near-interface Cu_Ga plus H in an a-Al<sub>2</sub>O<sub>3</sub>/a-InGaZnO<sub>4</sub> stack, 1.9 Å into the amorphous InGaZnO4 from interface 1 by DFT-r2SCAN (remark: one site in one model; one charge is only metastable; the glass itself may hold the carrier; the same calculation in HSE06 missed its lab check) -> ε(0/-1) − E<sub>VBM</sub>, a-InGaZnO<sub>4</sub> 1.96 eV
a-HfO<sub>2</sub>/a-InGaZnO<sub>4</sub> interface with a nearby oxygen vacancy, 5.1 Å into the amorphous InGaZnO4 from interface 1, at a site bonded to 2 Ga + 1 In + 1 Zn by HISS (remark: one site in one model; one charge is only metastable; the defect moves or rebonds away from this site; not converged with the cell's size; a lower structure may be missing; the same calculation in HSE06 missed its lab check) -> ε(+2/+1) − E<sub>VBM</sub>, a-InGaZnO<sub>4</sub> 5.16 eV
vacant O site near the boundary between non-crystalline SiO<sub>2</sub> and non-crystalline InGaZnO<sub>4</sub> (model 2), 4.2 Å into the amorphous InGaZnO4 from interface 1, at a site bonded to 3 Ga by TASK (remark: one site in one model; the glass itself may hold the carrier; includes a wider rearrangement of the stack; not converged with the cell's size; a lower structure may be missing; the same calculation in HSE06 missed its lab check) -> ε(+2/0) − E<sub>VBM</sub>, a-InGaZnO<sub>4</sub> 1.86 eV